With r²SCAN on r²SCAN+rVV10 geometries, we obtain for a C atom (in C4H10AlO3; bonded to 2 H, O and C) of the adsorbed product of the step O-AlEt2* + O3 → O-AlEt(CH2CH2-OOOH)* (earlier: AlEt3 monomer binds at O-H and loses Et as C2H6) on α-cristobalite SiO2(101) with 4.9 Q³ silanols/nm² (surface coverage 0.61 nm⁻²) (remark: the product may have lower forms) a Bader charge on C in the ground state of 0.44 e, a final-state Bader charge of C, including the core-hole charge of -0.61 e and a ΔN_Bader of the adsorbate (core-hole state minus ground state, overestimates charge transfer) of 0.08.
With r²SCAN+rVV10, we obtain for the reaction Si-O + CH3OH → Si-OCH3 + H-O of one molecule with one Si-O bond in amorphous SiOCN with 11% H (modelled as Si40O40N18C10H14) (at one 1.64 Å bond picked as typical, with the attacked Si bonded to 2 O and 2 C, and the leaving O to 2 Si at an angle of 120° to the bond) (remark: barely checked against measurements; the glass is a bond-switching model; other bonds change too; probably about 0.2 eV too low, to judge by coupled cluster on molecules; the attacked bond doesn't fully break) a transition-state energy relative to the gas-phase molecule and pristine glass of 1.95 eV and a ΔE‡ relative to the molecule's lowest minimum beside the bond of 2.72 eV.
Calculations on the reaction Si3H8* → SiH3SiH2SiH2* + H* on Si-terminated tetragonal WSi2(112) precovered with 9.6 CO per nm² (1.24 nm² cell) with r²SCAN+rVV10//rev-vdW-DF2 (remark: the same calculation in rev-vdW-DF2 missed its lab check on clean surfaces' barriers; the layer has a lower arrangement that the search missed; the surface itself rearranges; counts from the reactant's rearranged layer; the top may be too high, as its layer is in a higher form than the reactant's; the search may have missed a lower arrangement of the layer; may include a further rebuilding of the surface; the layer is metastable; only an estimate, as no saddle converged; the top lies below the separated reactants or products) yield an E_a,app (from the gas-phase reactant) of 0.81 eV.
With r2SCAN, we obtain for an O atom (bonded to 3 In and 1 Zn; 2.71 Å from the defect) at an O vacancy (charge +2; the missing O was bonded to 2 In and 2 Zn; nearest metals Zn at 2.1 Å, In at 2.4 Å, Zn at 2.5 Å, In at 2.7 Å and In at 3.2 Å) in amorphous In-Zn-O with In:Zn = 2:1 (remark: such values missed their lab check; a learned potential made the glass; the sign means little, as η is near 1) a ¹⁷O C_Q of 2.67 MHz and an EFG asymmetry parameter η of 0.94.
Calculations on the ligand redistribution TiH2Cl2(g) + BH3(g) → TiH3Cl(g) + BH2Cl(g) with ωB97X-D3(BJ) yield a change in entropy from reactants to products at 298 K and 1 bar of 8.7 J/(mol K) and a zero-point energy difference (products minus reactants) of -2.9 kJ mol⁻¹.
With DD-PBE0 on HSE06 geometries, we obtain for a nearest-neighbor H_i–Y_Al pair in AlN (aluminium nitride) (charge 0, spin 1/2, about Cs symmetry, nucleus: Al with 4 N at 1.85 to 1.93 Å and 1 H at 2.00 Å, 2.0 Å from the atom with the most spin, mean of 2 alike) (remark: this charge is never the stable one) a ²⁷Al quadrupolar coupling constant of 4.32 MHz and a N↑ − N↓ in the atom's Voronoi cell of 0.003 electrons.
With r²SCAN+rVV10 on r²SCAN geometries, we obtain for an excess Ir atom in BPSG with B:P:Si = 3:2:14 (q = +1, E_F = E_g/2 above the VBM, average of the lowest-energy sites of all cells) (remark: not checked against measurements; the glass is a bond-switching model) a dissolution energy relative to bulk Ir of 5.18 eV and a solution energy with a gas-phase Ir atom as reference of -2.39 eV.
With r2SCAN, we obtain for interstitial Ag near the interface of amorphous Al2O3 on amorphous InGa3Zn2O8 (1.5 Å into the amorphous InGa3Zn2O8 from interface 2, bonded to 4 O at charge +3, bonded to 3 O + 1 Zn at charge +1, Fermi level at the VBM of amorphous InGa3Zn2O8, against fcc Ag) (remark: one site in one model; includes a wider rearrangement of the stack; the defect moves or rebonds away from this site; not converged with the cell's size; not checked against measurements) a defect formation energy in charge state +3 of -0.83 eV and a defect formation energy in charge state +2 of -0.69 eV.
Calculations on a nearest-neighbor Sc_Mg–B_Mg pair in MgO (magnesium monoxide) (charge +1, spin 1/2, about Cs symmetry, nucleus: O with 4 Mg at 1.98 to 2.12 Å and 1 Sc at 2.04 Å, 2.76 Å from the atom with the most spin, mean of 2 alike) with HSE06 yield a ¹⁷O A-tensor eigenvalue of smallest magnitude of -38.3 MHz, a ¹⁷O A-tensor eigenvalue of intermediate magnitude of -38.4 MHz, a ¹⁷O principal hyperfine coupling constant (largest in magnitude) of -53.0 MHz and a core contribution to the ¹⁷O Fermi contact term of 3.16 MHz.
With r2SCAN, we obtain for Pt on C's site in Ta2AlC [P63/mmc] a μ(Pt) of 0 μB, a trace of the relaxation volume tensor of 24.8 Å³, a nearest Pt–Ta separation of 2.34 angstrom and a nearest Pt–Al separation of 3.04 angstrom.
Calculations on a Ga atom (bonded to 4 O; 3.43 Å from the defect) (the lower in coupling of 2 such) at interstitial H (charge -1; as a hydroxyl; nearest metals Ga at 2.3 Å, Zn at 2.6 Å, Zn at 2.7 Å, Ga at 2.7 Å and Ga at 3.4 Å) in amorphous Ga-Zn oxide (Ga:Zn = 1:5) with LAK on r²SCAN geometries (remark: such values missed their lab check; a learned potential made the glass; metals trap two of the electrons, and in HSE06 such forms are almost never as stable as charge +1; the sign means little, as η is near 1) yield a ⁷¹Ga QCC (C_Q) of 11.2 MHz.
Calculations on 2H-MoTe2 (P63/mmc) with Nb on 4.17% of the Mo sites (5.4×10²⁰ cm⁻³) (bulk layered crystal, periodic array of neutral dopants, at the undoped r2SCAN+rVV10 lattice, no spin-orbit coupling) with r²SCAN on r²SCAN+rVV10 geometries (remark: not checked against measurements) yield an E_K − E_c in the undoped host of 0.139 eV, a doping-induced change in the K conduction-valley energy relative to the CBM of 0.015 eV, a depth of the K valence valley below the VBM, undoped host of 0.071 eV and a doping-induced change in the energy separation between the valence band maximum and the valence valley at K of -0.027 eV.
Calculations on gaseous ZnCl(hmds) (name: (bis(trimethylsilyl)amido)chlorozinc) with G0W0@ωB97X-D3(BJ)//ωB97X-D3(BJ) (remark: not checked against measurements) yield an IE of occupied level 8, numbered from the top with degenerate levels merged of 12.9 eV, an IE of occupied level 9, numbered from the top with degenerate levels merged of 13.7 eV, an IE of occupied level 10, numbered from the top with degenerate levels merged of 14.1 eV, an IE of occupied level 11, numbered from the top with degenerate levels merged of 14.5 eV, an IE of occupied level 12, numbered from the top with degenerate levels merged of 14.7 eV and an IE of occupied level 13, numbered from the top with degenerate levels merged of 14.7 eV.
With r²SCAN with half a core hole, we obtain for an O atom (neighbours Ga at 1.90 Å (which has 5 O), Ga at 1.90 Å (5 O), Ga at 1.95 Å (6 O)) in amorphous Ga2O3 (defect-free, quenched sample 8, 1 eV broadening, energy scale calibrated to ZnO's measured peak) (remark: not checked against measurements; a learned potential made the glass) an O K-edge absorption intensity at the top of peak 1 of 3 (as a cross section) of 1.21 Mb, a cross section at the 2nd of 3 maxima in the O K-edge NEXAFS of 1.02 Mb and a σ_abs at the 3rd of 3 O K-edge peaks of 0.72 Mb.
Calculations on a bilayer heterojunction with a SnSe2 top layer and a polar CuInP2Se6 bottom layer (√3×√3 overlayer rotated by 30° on a 1×1 polar layer strained to match it, the polar layer's out-of-plane polarization pointing away from SnSe2, which sits on the face lacking Cu) with optB86b-vdW (remark: not checked against measurements; sensitive to the choice of valence shells) yield an interlayer binding energy per unit area of 20.45 meV Å⁻² and an interlayer distance between facing atomic planes of 3.020 angstrom.
With transition-state theory on r²SCAN+rVV10, we obtain for a stepped W(110) surface with a single Au adatom at a close-packed step (remark: this method missed its lab check on barriers; the slab's magnetism may be an artefact) a step-edge diffusion hop rate per path along the lower side of the step at 25 °C of 1.7e+07 s⁻¹, a step-edge diffusion hop rate per path along the lower side of the step at 100 °C of 1.6e+08 s⁻¹, a step-edge diffusion hop rate per path along the lower side of the step at 250 °C of 2e+09 s⁻¹ and a step-edge diffusion hop rate per path along the lower side of the step at 400 °C of 8.1e+09 s⁻¹.